First-principles data

| Crystal | Space group | Case | Method | Remark | A_iso(²⁹Si) [MHz] | Axial spin-dipolar term b of the ²⁹Si A-tensor (A∥ = a_iso + 2b) [MHz] |
|---|---|---|---|---|---|---|
| beta-silicon nitride | P6₃/m | substitutional aluminum on the silicon site next to substitutional hafnium on the silicon site, charge 0, spin 1/2, about Cs symmetry, nucleus: Si with 4 N at 1.69 to 1.77 Å, 3.39 Å from the atom with the most spin, mean of 2 alike | DD-PBE0 on HSE06 geometries | the isotropic part lacks core polarization | 4.63 | -0.49 |
| sinoite (disilicon dinitride oxide) | - | substitutional nickel on the silicon site, charge +1, spin 5/2, about C1 symmetry, nucleus: Si with 1 O at 1.61 Å and 3 N at 1.71 to 1.76 Å, 3.12 Å from the atom with the most spin | DD-PBE0 on HSE06 geometries | the isotropic part lacks core polarization | 4.76 | -0.31 |
| 4H-silicon carbide | P6₃mc | substitutional vanadium on the silicon site next to a hydrogen interstitial, 4H polytype, charge 0, spin 1, on the quasi-cubic site of Si, about Cs symmetry, nucleus: Si with 4 C at 1.84 to 1.90 Å, 3.15 Å from the atom with the most spin, mean of 2 alike | DD-PBE0 on HSE06 geometries | the isotropic part lacks core polarization | -7.23 | -0.57 |
| silicon-I | - | substitutional gallium next to a manganese interstitial, charge 0, spin 2, about Cs symmetry, nucleus: Si with 4 Si at 2.33 to 2.36 Å, 4.82 Å from the atom with the most spin, mean of 2 alike | r²SCAN on HSE06 geometries | the isotropic part lacks core polarization | -6.09 | -1.02 |
| α-quartz silica | P3₂21 | substitutional boron on the silicon site next to substitutional hafnium on the silicon site, charge 0, spin 1/2, about C1 symmetry, nucleus: Si with 4 O at 1.60 to 1.65 Å, 3.02 Å from the atom with the most spin | DD-PBE0 on HSE06 geometries | the isotropic part lacks core polarization | 15.6 | -0.45 |
| monoclinic ZrO2 | P21/c | Si on Zr's site next to Ti on Zr's site, charge -1, spin 1/2, about C1 symmetry, nucleus: Si with 4 O at 1.64 to 1.71 Å and 1 Ti at 2.84 Å, part of the defect, 2.84 Å from the atom with the most spin | HSE06 | the isotropic part lacks core polarization | -5.13 | -0.62 |
| zirconium silicate | I4₁/amd | substitutional yttrium on the zirconium site, charge 0, spin 1/2, about C1 symmetry, nucleus: Si with 4 O at 1.61 to 1.66 Å, 2.93 Å from the atom with the most spin | r²SCAN on HSE06 geometries | the defect's images may have set the spin's place; the isotropic part lacks core polarization | 13.8 | -0.50 |
| zircon-type hafnium silicate | - | substitutional vanadium on the hafnium site, charge 0, spin 1/2, about D2d symmetry, nucleus: Si with 4 O at 1.63 Å, 3.55 Å from the atom with the most spin, mean of 4 alike | DD-PBE0 on HSE06 geometries | the isotropic part lacks core polarization | 1.41 | 0.20 |